DFT results

monoclinic TiLa2MgO6 [#12], -1.2% [001] uniaxial strain | HSE06+BSE (remark: doubtful) | binding energy of the lowest Q = 0 exciton 0.749 eV | energy of the first bright exciton 4.500 eV | refractive index at λ = 589 nm from the Bethe–Salpeter equation 2.279
rhombohedral IrGe [#166] | PBEsol | bulk elastic modulus 189 GPa
Pd5Pb [R32] | PBEsol | ΔHf -0.2 eV per atom
Be2SeS [Imma] | rVV10 | bulk elastic modulus 31 GPa